Calculated properties

1. Al-substituted rutile TiO2 (16-f.u. supercell, 2 Al_Ti, 1 oxygen vacancy), lowest arrangement found, (001) film at -1% biaxial strain, space group Fmm2, the ideal rutile cell's axes a ≤ b: LDA (remark: not checked against measurements; the rutile cell can't hold a distortion that may lower it; functionals disagree on whether it's polar; the cell is polar, so this may be a frozen ferroelectric's response; undoped rutile TiO2 comes out much too soft; includes local shifts around the defects) P_ion (formal charges) 7.7 μC/cm2
2. perovskite CaTiO3 with 1 Y and 1 Nb both substituting for Ti per 8 formula units, lowest arrangement found, stress-free, space group P1, pseudocubic axes a ≤ b ≤ c: LDA (remark: not checked against measurements; the cell is polar, so this may be a frozen ferroelectric's response; includes local shifts around the defects) P_ion (formal charges) 4.5 μC/cm2
3. perovskite-phase KTaO3, (001) film at -3% biaxial strain, space group P4mm, pseudocubic axes a ≤ b: PBEsol (remark: not checked against measurements; functionals give different space groups; the soft mode is very sensitive to the pseudopotentials) P_ion (formal charges) 29.1 μC/cm2
4. 8-formula-unit anatase TiO2 cell containing 1 Y_Ti and 1 Cl_O, lowest arrangement found, stress-free, space group P1, the ideal anatase cell's axes a ≤ b: LDA (remark: not checked against measurements; functionals give different space groups; the cell is polar, so this may be a frozen ferroelectric's response; includes local shifts around the defects) P_ion (formal charges) 8.6 μC/cm2
5. rutile-structured TiO2 with Ti-site co-substitution of 1 Al and 1 Ta per 8-f.u. supercell, lowest arrangement found, (001) film at 0% biaxial strain, space group Cm, the ideal rutile cell's axes a ≤ b: r2SCAN+rVV10 (remark: not checked against measurements; the cell is polar, so this may be a frozen ferroelectric's response; undoped rutile TiO2 comes out much too soft; includes local shifts around the defects) P_ion (formal charges) 6.6 μC/cm2
6. perovskite BaTiO3 with 3 Ti replaced by Zr in a supercell of 8 formula units, one quasi-random cell, stress-free, space group Cm, pseudocubic axes a ≤ b ≤ c: PBEsol (remark: not checked against measurements; the cell is polar, so this may be a frozen ferroelectric's response; includes local shifts around the defects) P_ion (formal charges) 18.5 μC/cm2
7. rutile TiO2 with 2 Al for Ti and 1 O vacancy in 16 formula units, lowest arrangement found, (110) film strained 50% of the way to the lattice of SnO2, space group Cm, the ideal rutile cell's axes a ≤ b: LDA (remark: not checked against measurements; the rutile cell can't hold a distortion that may lower it; for one orientation of the dopants; the cell is polar, so this may be a frozen ferroelectric's response; undoped rutile TiO2 comes out much too soft; includes local shifts around the defects) P_ion (formal charges) 18.1 μC/cm2
8. a (110) superlattice of rutile TiO2 and HfO2, 1 and 1 cation planes in turn, stress-free, space group Pm, the ideal rutile cell's axes a ≤ b: r2SCAN+rVV10 (remark: not checked against measurements; the cell is polar, so this may be a frozen ferroelectric's response; undoped rutile TiO2 comes out much too soft) P_ion (formal charges) 18.4 μC/cm2
9. perovskite SrTiO3/CaTiO3 (001) superlattice, 1 and 1 cation planes in turn, stress-free, space group Pmc21, pseudocubic axes a ≤ b: LDA (remark: not checked against measurements; the cell is polar, so this may be a frozen ferroelectric's response; omits the quantum motion that keeps real SrTiO3 non-polar) P_ion (formal charges) 12.7 μC/cm2
10. perovskite SrTiO3 with 1 Ti replaced by Hf in a supercell of 4 formula units, (111) film clamped to the lattice of SrRuO3, space group P1, pseudocubic axes a ≤ b ≤ c: PBEsol (remark: not checked against measurements; for one orientation of the dopants; the cell is polar, so this may be a frozen ferroelectric's response; omits the quantum motion that keeps real SrTiO3 non-polar; includes local shifts around the defects) P_ion (formal charges) 9.9 μC/cm2
11. 8-formula-unit anatase TiO2 cell containing 1 B_Ti and 1 F_O, lowest arrangement found, stress-free, space group P1, the ideal anatase cell's axes a ≤ b: PBEsol (remark: not checked against measurements; the cell is polar, so this may be a frozen ferroelectric's response; includes local shifts around the defects) P_ion (formal charges) 21.9 μC/cm2
12. RP Sr2TiO4, (001) film at +3% biaxial strain, space group Fmm2, the ideal Ruddlesden-Popper cell's axes a ≤ b: r2SCAN+rVV10 (remark: not checked against measurements; functionals give different space groups; the cell is polar, so this may be a frozen ferroelectric's response) P_ion (formal charges) 13.2 μC/cm2
13. perovskite SrTiO3 with 4 Sr replaced by Ca in a supercell of 8 formula units, one quasi-random cell, stress-free, space group Pmm2, pseudocubic axes a ≤ b ≤ c: LDA (remark: not checked against measurements; the perovskite cell's tilts and polarity may come from its cation order; the cell is polar, so this may be a frozen ferroelectric's response; omits the quantum motion that keeps real SrTiO3 non-polar; includes local shifts around the defects) P_ion (formal charges) 26.7 μC/cm2
14. anatase TiO2 with 1 Mg for Ti and 1 interstitial Mg in 8 formula units, lowest arrangement found, stress-free, space group P1, the ideal anatase cell's axes a ≤ b: PBEsol (remark: not checked against measurements; the cell is polar, so this may be a frozen ferroelectric's response; includes local shifts around the defects) P_ion (formal charges) 8.6 μC/cm2
15. anatase TiO2 with 1 Ga for Ti and 1 Cl for O in 16 formula units, lowest arrangement found, stress-free, space group P1, the ideal anatase cell's axes a ≤ b: LDA (remark: not checked against measurements; the cell is polar, so this may be a frozen ferroelectric's response; includes local shifts around the defects) P_ion (formal charges) 3.8 μC/cm2
16. perovskite (CaTiO3)_8 cell with N occupying 2 of the O positions and 1 more left vacant, lowest arrangement found, stress-free, space group P1, pseudocubic axes a ≤ b ≤ c: LDA (remark: not checked against measurements; the cell is polar, so this may be a frozen ferroelectric's response; includes local shifts around the defects) P_ion (formal charges) 5.0 μC/cm2
17. rutile-structured TiO2 with 1 magnesium substituted for titanium and 2 interstitially incorporated hydrogen per 16 formula units, lowest arrangement found, stress-free, space group P-1, the ideal rutile cell's axes a ≤ b: r2SCAN+rVV10 (remark: not checked against measurements; the rutile cell can't hold a distortion that may lower it; functionals disagree on whether it's polar; undoped rutile TiO2 comes out much too soft; includes local shifts around the defects) P_ion (formal charges) 0.0 μC/cm2
18. Mg-substituted rutile TiO2 (8-f.u. supercell, 1 Mg_Ti, 1 oxygen vacancy), lowest arrangement found, (110) film clamped to the lattice of IrO2, space group P1, the ideal rutile cell's axes a ≤ b: LDA (remark: not checked against measurements; functionals disagree on whether it's polar; for one orientation of the dopants; the cell is polar, so this may be a frozen ferroelectric's response; undoped rutile TiO2 comes out much too soft; includes local shifts around the defects) P_ion (formal charges) 30.9 μC/cm2
19. perovskite CaTiO3 with 1 Ti replaced by Zr in a supercell of 8 formula units, stress-free, space group P1, pseudocubic axes a ≤ b ≤ c: r2SCAN+rVV10 (remark: not checked against measurements; the cell is polar, so this may be a frozen ferroelectric's response; includes local shifts around the defects) P_ion (formal charges) 7.7 μC/cm2
20. perovskite BaTiO3, (001) film at +2% biaxial strain, space group Amm2, pseudocubic axes a ≤ b: PBEsol (remark: not checked against measurements; the cell is polar, so this may be a frozen ferroelectric's response) P_ion (formal charges) 28.6 μC/cm2
21. perovskite SrTiO3 with 1 Sr replaced by Ba in a supercell of 4 formula units, (001) film at -3% biaxial strain, space group Cmm2, pseudocubic axes a ≤ b: LDA (remark: not checked against measurements; for one orientation of the dopants; the cell is polar, so this may be a frozen ferroelectric's response; omits the quantum motion that keeps real SrTiO3 non-polar; includes local shifts around the defects) P_ion (formal charges) 22.3 μC/cm2
22. anatase TiO2 supercell of 8 formula units with 1 Ti replaced by La and 1 Li added interstitially, lowest arrangement found, stress-free, space group P1, the ideal anatase cell's axes a ≤ b: LDA (remark: not checked against measurements; the cell is polar, so this may be a frozen ferroelectric's response; includes local shifts around the defects) P_ion (formal charges) 12.6 μC/cm2
23. 8-formula-unit anatase TiO2 cell containing 2 Sb_Ti and 2 N_O, lowest arrangement found, stress-free, space group Pmm2, the ideal anatase cell's axes a ≤ b: LDA (remark: not checked against measurements; functionals disagree on whether it's polar; the cell is polar, so this may be a frozen ferroelectric's response; includes local shifts around the defects) P_ion (formal charges) 7.9 μC/cm2
24. rutile-structured TiO2 with Ti-site co-substitution of 1 In and 1 Ta per 8-f.u. supercell, lowest arrangement found, stress-free, space group P1, the ideal rutile cell's axes a ≤ b: PBEsol (remark: not checked against measurements; functionals give different space groups; the cell is polar, so this may be a frozen ferroelectric's response; undoped rutile TiO2 comes out much too soft; includes local shifts around the defects) P_ion (formal charges) 6.0 μC/cm2